{"formula": "tetragonal Sr2Zn3Ga4Si", "sg": "P-4m2, No. 115", "case": "+1.6% biaxial strain in (001), no Poisson relaxation", "xc": "r²SCAN", "remark": "doubtful", "density of states N(E) averaged over approximately EF ± 0.2 eV [states/eV per atom]": 0.264, "elastic strain energy [meV/atom]": 3.680}
{"formula": "tetragonal Cs2CrClBr5", "sg": "I4mm, No. 107", "xc": "AM05", "density of states N(E) averaged over approximately EF ± 0.2 eV [states/eV per atom]": 0.979, "spin polarisation near the Fermi level [%]": 74.72, "largest atomic spin magnetic moment [μ_B]": 2.435}
{"formula": "orthorhombic LaIrIn2", "sg": "Cmcm, No. 63", "xc": "optB86b-vdW", "density of states N(E) averaged over approximately EF ± 0.2 eV [states/eV per atom]": 0.638}
{"formula": "tetragonal AgSb2PSe2", "sg": "I-4m2, No. 119", "xc": "r²SCAN", "density of states N(E) averaged over approximately EF ± 0.2 eV [states/eV per atom]": 0.376}
{"formula": "cubic Ta3Os", "sg": "Pm-3n, No. 223", "case": "[110] axis strained by +1.5%, remaining dimensions unchanged", "xc": "mBEEF", "density of states N(E) averaged over approximately EF ± 0.2 eV [states/eV per atom]": 0.571, "elastic strain energy [meV/atom]": 4.496, "uniaxial tensile stress (negative in compression) [GPa]": 5.983}
{"formula": "B2 RhFe", "sg": "Pm-3m, No. 221", "case": "with the lattice vectors of RhGa", "xc": "rSCAN", "density of states N(E) averaged over approximately EF ± 0.2 eV [states/eV per atom]": 0.882, "Fermi-surface average of vF [10⁵ m/s]": 3.156, "spin polarisation near the Fermi level [%]": -82.72, "largest atomic spin magnetic moment [μ_B]": 3.378, "experiment": "unstrained RhFe (CsCl type, Pm-3m): ordered moment 3.17 μB (for Fe, ferromagnetic state above 320 K, near-equiatomic)"}
{"formula": "cubic SrVO3", "sg": "Pm-3m", "xc": "r²SCAN+SOC", "density of states N(E) averaged over approximately EF ± 0.2 eV [states/eV per atom]": 0.294, "largest atomic spin magnetic moment [μ_B]": 1.014, "maximum absolute local orbital moment [μ_B]": 0.023}
{"formula": "Ba2IrCuAl4", "sg": "Amm2", "case": "-1.2% biaxial strain in the (100) plane", "xc": "PBEsol", "density of states N(E) averaged over approximately EF ± 0.2 eV [states/eV per atom]": 0.552, "elastic strain energy [meV/atom]": 2.033, "average of the two in-plane principal stresses (tension taken as positive) [GPa]": -1.200}
{"formula": "tetragonal Ba2WCuO6", "sg": "I4/mmm, No. 139", "case": "+2% biaxial strain in (001), no Poisson relaxation", "xc": "BEEF-vdW", "density of states N(E) averaged over approximately EF ± 0.2 eV [states/eV per atom]": 0.152, "spin polarisation near the Fermi level [%]": -48.48, "largest atomic spin magnetic moment [μ_B]": 0.605}
{"formula": "orthorhombic Ta4IrAg3", "sg": "Pmmm, No. 47", "xc": "r²SCAN+rVV10", "density of states N(E) averaged over approximately EF ± 0.2 eV [states/eV per atom]": 0.691}
{"formula": "tetragonal Hg4Cu3", "sg": "I4/mmm, No. 139", "xc": "PBEsol", "density of states N(E) averaged over approximately EF ± 0.2 eV [states/eV per atom]": 0.285, "Voigt–Reuss–Hill shear modulus [GPa]": 8.51, "Hill-averaged Young's modulus [GPa]": 24.76, "single-crystal elastic constant C11 [GPa]": 109.6, "single-crystal elastic constant C12 [GPa]": 88.99, "single-crystal elastic constant C13 [GPa]": 88.79}
{"formula": "cubic Ba2IrPdO6", "sg": "Fm-3m, No. 225", "case": "with the lattice vectors of Ba2IrNiO6", "xc": "vdW-DF", "density of states N(E) averaged over approximately EF ± 0.2 eV [states/eV per atom]": 1.352}
{"formula": "orthorhombic ZnGa3", "sg": "Cmmm, No. 65", "xc": "AM05", "density of states N(E) averaged over approximately EF ± 0.2 eV [states/eV per atom]": 0.327, "Fermi-surface average of vF [10⁵ m/s]": 12.84}
{"formula": "A15 Cr3Rh", "sg": "Pm-3n", "xc": "HISS", "density of states N(E) averaged over approximately EF ± 0.2 eV [states/eV per atom]": 0.728}
{"formula": "orthorhombic TiNb2Ge", "sg": "Cmcm, No. 63", "xc": "WC", "density of states N(E) averaged over approximately EF ± 0.2 eV [states/eV per atom]": 0.778}
{"formula": "Ti4Ga2GeC", "sg": "P-3m1", "xc": "WC", "density of states N(E) averaged over approximately EF ± 0.2 eV [states/eV per atom]": 0.711}
{"formula": "orthorhombic Mn3P4", "sg": "Immm, No. 71", "xc": "PBEsol", "density of states N(E) averaged over approximately EF ± 0.2 eV [states/eV per atom]": 0.586, "spin polarisation near the Fermi level [%]": -0.71, "largest atomic spin magnetic moment [μ_B]": 3.413}
{"formula": "orthorhombic Li2LaNi", "sg": "Cmcm, No. 63", "xc": "r²SCAN", "density of states N(E) averaged over approximately EF ± 0.2 eV [states/eV per atom]": 0.596}
{"formula": "tetragonal Fe3CoPd4", "sg": "P4/mmm, No. 123", "xc": "PBEsol", "density of states N(E) averaged over approximately EF ± 0.2 eV [states/eV per atom]": 0.821, "spin polarisation near the Fermi level [%]": -65.40, "largest atomic spin magnetic moment [μ_B]": 2.875}
{"formula": "Nb2Ni", "sg": "P4/nmm", "case": "on the lattice of Nb2Pd", "xc": "HSE06", "density of states N(E) averaged over approximately EF ± 0.2 eV [states/eV per atom]": 0.752}
{"formula": "orthorhombic AgZn5", "sg": "Cmmm, No. 65", "case": "[010] axis strained by -2.25%, remaining dimensions unchanged", "xc": "rev-vdW-DF2", "density of states N(E) averaged over approximately EF ± 0.2 eV [states/eV per atom]": 0.304}
{"formula": "tetragonal Ba2Fe2OSe2Cl2", "sg": "I4/mmm, No. 139", "xc": "PBEsol", "density of states N(E) averaged over approximately EF ± 0.2 eV [states/eV per atom]": 0.410, "spin polarisation near the Fermi level [%]": -69.30, "Voigt–Reuss–Hill shear modulus [GPa]": 17.56, "Hill-averaged Young's modulus [GPa]": 48.07, "single-crystal elastic constant C11 [GPa]": 86.11, "single-crystal elastic constant C12 [GPa]": 82.70}
{"formula": "orthorhombic Cu2HgPbS2Se2", "sg": "Fmm2, No. 42", "xc": "LAK", "density of states N(E) averaged over approximately EF ± 0.2 eV [states/eV per atom]": 0.238}
{"formula": "orthorhombic Zr4Ga3Al", "sg": "Pmm2, No. 25", "xc": "HSE06", "density of states N(E) averaged over approximately EF ± 0.2 eV [states/eV per atom]": 0.485, "Voigt–Reuss–Hill shear modulus [GPa]": 74.01, "Hill-averaged Young's modulus [GPa]": 184.1, "ν_VRH": 0.244, "vL (polycrystal) [km/s]": 5.829, "transverse elastic wave velocity in the polycrystal [km/s]": 3.392}